Simulation summary

Q: What does r2SCAN+D3(BJ)-ATM give for a Ga-for-Mo substitution in orthorhombic TaWMo₂Se₈ (Imm2) (site fraction 1/4) (remark: doubtful: the cells may differ in a second way, such as a distortion that only some of them made, so their differences needn't come from the stated change)?
A: The D(E) averaged from about 0.4 eV below to about 0.4 eV above EF is 0.431 states/eV per atom.